Mn2Ga2Sn (space group P-3m1), (10-10) surface, 3.8 Å film by DFT-PBEsol => surface energy 1.6 J m-2
TaMoB, (001)-cut slab, thickness t ≈ 8 Å (ordered-cell indices), W substitution at the outermost Mo sites by DFT (r2SCAN) => D(E) averaged from about 0.2 eV below to about 0.2 eV above E_F 0.651 states/eV per atom
Co2Ni3As2, (010) film, about 11 Å thick (on the ordered crystal's own axes) by DFT-PBEsol => calculated energy gap 0.0 eV
ZnIn7 (space group Fm-3m), Ni substitutional on Zn (Ni_Zn), site fraction 1/4 by hybrid DFT (HSE06) (remark: doubtful) => ΔE_sub 0.5 eV
HfSn3S4Se4 (space group Cm) by DFT (LDA) => effective mass of electrons 0.44 mₑ
Al2S3 (space group I41md) by DFT (LDA) (remark: doubtful: it includes the strain energy of another functional's geometry) => ΔE_f -1.2 eV atom⁻¹ [experiment: Al2S3 (P61): formation enthalpy = -724 kJ/mol, or -1.501 eV/atom (single crystal, 298 K)]
CuMnRhSe4 (space group Imma), Sb substitutional on Se (Sb_Se) (next to 1 Cu, 2 Mn and 1 Rh), site fraction 1/16 by DFT-PBEsol (remark: not the ground state) => ΔE_sub 0.9 eV
Zr4PtCu(100) surface (space group I422), film thickness 13.3 Å by r2SCAN+SOC (remark: doubtful: it includes the strain energy of another functional's geometry) => surface energy 1.9 J m-2